| Formula | Symmetry | System | Method | Remark | Result |
|---|---|---|---|---|---|
| Nb5BaO8 | P4/m | neutral Nb vacancy defect (5-fold site), 28-atom cell, from the pure elements | HSE | doubtful: it includes the strain energy of another functional's geometry | formation energy E_f 3.84 eV |
| Mg2Cd2HgS5 | Cm | (010) surface, 4.1 Å film | GGA-PBEsol | - | calculated electronic band gap 2.37 eV |
| NiTa2Si2 | C2/m | (1 0 0) facet, 8.3 Å film | DFT-LDA | - | calculated electronic band gap 0.00 eV |
| ordered GeS0.375Se0.5Te0.125 | Cm | neutral Ge vacancy defect (site 2 of 8), 48-atom cell, from the pure elements | rev-vdW-DF2 | doubtful: it includes the strain energy of another functional's geometry | formation energy E_f 0.51 eV |
| VOBr2I | C2/m | - | r²SCAN+D3(BJ) | - | formation energy per atom -1.37 eV atom⁻¹ |
| Au2VTi5 | P-4m2 | neutral vanadium vacancy defect, 32-atom cell | r²SCAN | - | mean density of states in a window of roughly ±0.4 eV centred on EF 1.033 states/eV per atom |
| Nb5Te | C2/m | I-for-Te substitution, 1 in 4 | r²SCAN+D3(BJ) | - | mean density of states in a window of roughly ±0.4 eV centred on EF 0.704 states/eV per atom |
| Sn3In4O12 | P1 | - | HSE | - | 50th-percentile optical transition energy 10.11 eV |
| ordered SnS1.5Se0.5 | C2 | Sb-for-S substitution (site 2 of 2), 1 in 18 | HSE | - | calculated widest DOS gap near the Fermi level EF 1.615 eV; calculated energy gap between occupied and unoccupied states 1.615 eV; total spin magnetic moment of the cell 1 μB; highest spin moment of any atom 0.551 μB |
| ordered InAs0.4Sb0.6 | C2/m | neutral interstitial In, 30-atom cell, from the pure elements | MACE-MPA-0 (machine-learned potential) | - | formation energy E_f 0.50 eV |
| GaPd5Y | P4/mmm | Sn-for-Ga substitution, 1 in 4 | MACE-MPA-0 (machine-learned potential) | - | substitutional energy 0.17 eV |
| Al4CuRu4Nb | Amm2 | (0 1 0) facet, 8.4 Å film | MACE-MPA-0 (machine-learned potential) | - | surface formation energy 1.92 J/m² |